DFT results

SOGGA run on Hf6C3N in C2 finished: E_f = -1.05 eV atom⁻¹
r²SCAN+SOC run on Ag8Al in I4/mmm finished: E_f = -0.01 eV atom⁻¹